Computed values

PBEsol on r²SCAN geometries run on TiRu (space group Pm-3m), vacancy-assisted magnesium migration, substitutional on the Ti site, paired with a Ti vacancy, chemical potentials limited by the elemental phases or spontaneous vacancy formation, competing compounds neglected (remark: the same calculation in r2SCAN missed its lab check; may not be converged with the cell's size; an upper bound; diffusion in real samples may be far faster) finished: activation energy of diffusion with equilibrium vacancies (Ru-rich) = 5.15 eV, activation energy of diffusion with equilibrium vacancies (Ti-rich) = 6.66 eV
optB86b-vdW on r²SCAN geometries run on HfB₂ (hafnium diboride) (space group P6/mmm), vacancy-assisted tantalum migration, substitutional on the Hf site, paired with a Hf vacancy, chemical potentials limited by the elemental phases or spontaneous vacancy formation, competing compounds neglected (remark: the same calculation in r2SCAN missed its lab check; may not be converged with the cell's size; diffusion in real samples may be far faster) finished: activation energy of diffusion with equilibrium vacancies (Hf-rich) = 11.61 eV, activation energy of diffusion with equilibrium vacancies (B-rich) = 8.48 eV
RPBE on r²SCAN geometries run on MoC (molybdenum monocarbide) (space group P-6m2), vacancy-assisted lanthanum migration, substitutional on the Mo site, paired with a Mo vacancy, chemical potentials limited by the elemental phases or spontaneous vacancy formation, competing compounds neglected (remark: the same calculation in r2SCAN missed its lab check; diffusion in real samples may be far faster) finished: activation energy of diffusion with equilibrium vacancies (Mo-rich) = 7.10 eV, activation energy of diffusion with equilibrium vacancies (C-rich) = 6.73 eV
r2SCAN run on Ta2AlC (space group P63/mmc), Sb migration by the vacancy mechanism, on Al's site, paired with a vacancy of Al (remark: this method missed its lab check; diffusion in real samples may be far faster) finished: activation energy of diffusion with equilibrium vacancies (against bulk Al) = 3.10 eV
PBEsol on r²SCAN geometries run on W (tungsten) (space group Pm-3n), vacancy-assisted gold migration, substitutional on the W site, paired with V_W (remark: the same calculation in r2SCAN missed its lab check on differences between solutes) finished: activation energy of diffusion with equilibrium vacancies = 6.66 eV, activation energy of diffusion at a fixed vacancy concentration = 2.91 eV
r2SCAN run on Al₃Ru₂ (space group I4/mmm), vacancy-assisted rhenium migration, substitutional on the Ru site, paired with a Ru vacancy, chemical potentials limited by the elemental phases or spontaneous vacancy formation, competing compounds neglected (remark: this method missed its lab check; diffusion in real samples may be far faster) finished: activation energy of diffusion with equilibrium vacancies (Ru-rich) = 5.48 eV, activation energy of diffusion with equilibrium vacancies (Al-rich) = 3.56 eV
PBEsol on r²SCAN geometries run on AlMo₃ (space group Pm-3n), vacancy-assisted rhenium migration, substitutional on the Mo site, paired with a Mo vacancy, chemical potentials limited by the elemental phases or spontaneous vacancy formation, competing compounds neglected (remark: the same calculation in r2SCAN missed its lab check; an upper bound; diffusion in real samples may be far faster) finished: activation energy of diffusion with equilibrium vacancies (Mo-rich) = 6.73 eV, activation energy of diffusion with equilibrium vacancies (Al-rich) = 6.41 eV
optB86b-vdW on r²SCAN geometries run on NbSi₂ (niobium disilicide) (space group P6₂22), vacancy-assisted titanium migration, substitutional on the Nb site, paired with a Nb vacancy, chemical potentials limited by the elemental phases or spontaneous vacancy formation, competing compounds neglected (remark: the same calculation in r2SCAN missed its lab check; an upper bound; diffusion in real samples may be far faster) finished: activation energy of diffusion with equilibrium vacancies (Nb-rich) = 8.20 eV, activation energy of diffusion with equilibrium vacancies (Si-rich) = 6.60 eV
RPBE on r²SCAN geometries run on Ti (space group P63/mmc), Rh migration by the vacancy mechanism, on Ti's site, paired with a vacancy of Ti (remark: the same calculation in r2SCAN missed its lab check on differences between solutes; a lower path may be missing) finished: activation energy of diffusion with equilibrium vacancies = 2.53 eV, activation energy of diffusion at a fixed vacancy concentration = 0.44 eV
PBEsol on r²SCAN geometries run on AlTiN₂ (space group I4₁/amd), vacancy-assisted gallium migration, alloy with ordered site occupancy, diffusing atom at a N lattice site, forming a pair with a missing N atom (remark: the same calculation in r2SCAN missed its lab check; diffusion in real samples may be far faster) finished: activation energy of diffusion with equilibrium vacancies (against N2) = 6.39 eV
optB86b-vdW on r²SCAN geometries run on AlTi₂C (space group P6₃/mmc), vacancy-assisted hafnium migration, substitutional on the Al site, paired with V_Al (remark: the same calculation in r2SCAN missed its lab check; an upper bound; diffusion in real samples may be far faster) finished: activation energy of diffusion with equilibrium vacancies (against bulk Al) = 3.93 eV
optB86b-vdW on r²SCAN geometries run on Zr (zirconium) (space group P6₃/mmc), vacancy-assisted rhenium migration, substitutional on the Zr site, paired with V_Zr (remark: the same calculation in r2SCAN missed its lab check on differences between solutes) finished: activation energy of diffusion with equilibrium vacancies = 2.90 eV, activation energy of diffusion at a fixed vacancy concentration = 0.73 eV
RPBE on r²SCAN geometries run on HfN (hafnium nitride) (space group Fm-3m), vacancy-assisted indium migration, substitutional on the Hf site, paired with a Hf vacancy, chemical potentials limited by the elemental phases or spontaneous vacancy formation, competing compounds neglected (remark: the same calculation in r2SCAN missed its lab check; diffusion in real samples may be far faster) finished: activation energy of diffusion with equilibrium vacancies (Hf-rich) = 4.86 eV, activation energy of diffusion with equilibrium vacancies (N-rich) = 4.09 eV
RPBE on r²SCAN geometries run on TaSi₂ (tantalum disilicide) (space group P6₂22), vacancy-assisted scandium migration, substitutional on the Ta site, paired with a Ta vacancy, chemical potentials limited by the elemental phases or spontaneous vacancy formation, competing compounds neglected (remark: the same calculation in r2SCAN missed its lab check; an upper bound; diffusion in real samples may be far faster) finished: activation energy of diffusion with equilibrium vacancies (Ta-rich) = 8.30 eV, activation energy of diffusion with equilibrium vacancies (Si-rich) = 6.96 eV
optB86b-vdW on r²SCAN geometries run on TiSi (titanium monosilicide) (space group Pnma), vacancy-assisted nickel migration, on the Si site, paired with a V_Si, axes b < c < a, rich limits from the pure elements or spontaneous vacancy formation, competing phases ignored (remark: the same calculation in r2SCAN missed its lab check; an upper bound; diffusion in real samples may be far faster) finished: activation energy of diffusion with equilibrium vacancies (Ti-rich) = 3.83 eV, activation energy of diffusion with equilibrium vacancies (Si-rich) = 5.37 eV
RPBE on r²SCAN geometries run on PtAl₂ (platinum dialuminide) (space group Fm-3m), vacancy-assisted sodium migration, substitutional on the Al site, paired with an Al vacancy, chemical potentials limited by the elemental phases or spontaneous vacancy formation, competing compounds neglected (remark: the same calculation in r2SCAN missed its lab check; diffusion in real samples may be far faster) finished: activation energy of diffusion with equilibrium vacancies (Pt-rich) = 1.33 eV, activation energy of diffusion with equilibrium vacancies (Al-rich) = 2.65 eV
optB86b-vdW on r²SCAN geometries run on TiSi₂ (titanium disilicide) (space group Cmcm), vacancy-assisted potassium migration, substituting for Si, with an Si vacancy partner, cell setting a < c < b, rich conditions bounded by the elemental phases or by spontaneous vacancy formation, other compounds neglected (remark: the same calculation in r2SCAN missed its lab check; diffusion in real samples may be far faster) finished: activation energy of diffusion with equilibrium vacancies (Ti-rich) = 0.29 eV, activation energy of diffusion with equilibrium vacancies (Si-rich) = 1.14 eV
r2SCAN run on Hf (hafnium) (space group P6₃/mmc), vacancy-assisted rhenium migration, substitutional on the Hf site, paired with V_Hf (remark: this method missed its lab check on differences between solutes) finished: activation energy of diffusion with equilibrium vacancies = 3.33 eV, activation energy of diffusion at a fixed vacancy concentration = 0.81 eV
PBEsol on r²SCAN geometries run on TaC (tantalum carbide) (space group Fm-3m), vacancy-assisted gallium migration, substitutional on the C site, paired with a C vacancy, chemical potentials limited by the elemental phases or spontaneous vacancy formation, competing compounds neglected (remark: the same calculation in r2SCAN missed its lab check; diffusion in real samples may be far faster) finished: activation energy of diffusion with equilibrium vacancies (Ta-rich) = 3.35 eV, activation energy of diffusion with equilibrium vacancies (C-rich) = 3.78 eV
RPBE on r²SCAN geometries run on RuAl (space group Pm-3m), Ti migration by the vacancy mechanism, starting from Ti on Ru's site and a vacancy of Ru, whose lowest pair has Ti moved to Al's site, rich limits set by the pure elements or spontaneous vacancies, ignoring other compounds (remark: the same calculation in r2SCAN missed its lab check; an upper bound; diffusion in real samples may be far faster) finished: activation energy of diffusion with equilibrium vacancies (Ru-rich) = 3.52 eV, activation energy of diffusion with equilibrium vacancies (Al-rich) = 2.25 eV
RPBE on r²SCAN geometries run on Ti2N (space group P42/mnm), Na migration by the vacancy mechanism, on Ti's site, paired with a vacancy of Ti, rich limits set by the pure elements or spontaneous vacancies, ignoring other compounds (remark: the same calculation in r2SCAN missed its lab check; diffusion in real samples may be far faster) finished: activation energy of diffusion with equilibrium vacancies (Ti-rich) = 5.37 eV, activation energy of diffusion with equilibrium vacancies (N-rich) = 3.60 eV
r2SCAN run on MoSi₂ (molybdenum disilicide) (space group I4/mmm), vacancy-assisted manganese migration, substitutional on the Mo site, paired with a Mo vacancy, chemical potentials limited by the elemental phases or spontaneous vacancy formation, competing compounds neglected (remark: this method missed its lab check; may not be converged with the cell's size; an upper bound; a lower path may be missing; diffusion in real samples may be far faster) finished: activation energy of diffusion with equilibrium vacancies (Mo-rich) = 10.16 eV, activation energy of diffusion with equilibrium vacancies (Si-rich) = 8.75 eV
r2SCAN run on AlTi₂N (space group P6₃/mmc), vacancy-assisted yttrium migration, substitutional on the Al site, paired with V_Al (remark: this method missed its lab check; an upper bound; diffusion in real samples may be far faster) finished: activation energy of diffusion with equilibrium vacancies (against bulk Al) = 3.69 eV
optB86b-vdW on r²SCAN geometries run on NiAl (nickel monoaluminide) (space group Pm-3m), vacancy-assisted vanadium migration, substitutional on the Al site, paired with an Al vacancy, chemical potentials limited by the elemental phases or spontaneous vacancy formation, competing compounds neglected (remark: the same calculation in r2SCAN missed its lab check; diffusion in real samples may be far faster) finished: activation energy of diffusion with equilibrium vacancies (Ni-rich) = 2.88 eV, activation energy of diffusion with equilibrium vacancies (Al-rich) = 3.95 eV
PBEsol on r²SCAN geometries run on WC (space group P-6m2), Y migration by the vacancy mechanism, on W's site, paired with a vacancy of W, rich limits set by the pure elements or spontaneous vacancies, ignoring other compounds (remark: the same calculation in r2SCAN missed its lab check; may not be converged with the cell's size; diffusion in real samples may be far faster) finished: activation energy of diffusion with equilibrium vacancies (W-rich) = 9.75 eV, activation energy of diffusion with equilibrium vacancies (C-rich) = 9.26 eV
optB86b-vdW on r²SCAN geometries run on Pd2Si (space group P-62m), Ir migration by the vacancy mechanism, on Pd's site, paired with a vacancy of Pd, rich limits set by the pure elements or spontaneous vacancies, ignoring other compounds (remark: the same calculation in r2SCAN missed its lab check; diffusion in real samples may be far faster) finished: activation energy of diffusion with equilibrium vacancies (Pd-rich) = 2.87 eV, activation energy of diffusion with equilibrium vacancies (Si-rich) = 1.86 eV
optB86b-vdW on r²SCAN geometries run on ZrN (zirconium nitride) (space group Fm-3m), vacancy-assisted iron migration, substitutional on the N site, paired with a N vacancy, chemical potentials limited by the elemental phases or spontaneous vacancy formation, competing compounds neglected (remark: the same calculation in r2SCAN missed its lab check; diffusion in real samples may be far faster) finished: activation energy of diffusion with equilibrium vacancies (Zr-rich) = 2.74 eV, activation energy of diffusion with equilibrium vacancies (N-rich) = 5.56 eV
r2SCAN run on HfC (hafnium carbide) (space group Fm-3m), vacancy-assisted palladium migration, substitutional on the Hf site, paired with a Hf vacancy, chemical potentials limited by the elemental phases or spontaneous vacancy formation, competing compounds neglected (remark: this method missed its lab check; a lower path may be missing; diffusion in real samples may be far faster) finished: activation energy of diffusion with equilibrium vacancies (Hf-rich) = 11.95 eV, activation energy of diffusion with equilibrium vacancies (C-rich) = 10.51 eV
RPBE on r²SCAN geometries run on NbN (niobium nitride) (space group P-6m2), vacancy-assisted tin migration, substitutional on the N site, paired with a N vacancy, chemical potentials limited by the elemental phases or spontaneous vacancy formation, competing compounds neglected (remark: the same calculation in r2SCAN missed its lab check; an upper bound; diffusion in real samples may be far faster) finished: activation energy of diffusion with equilibrium vacancies (Nb-rich) = 4.90 eV, activation energy of diffusion with equilibrium vacancies (N-rich) = 6.81 eV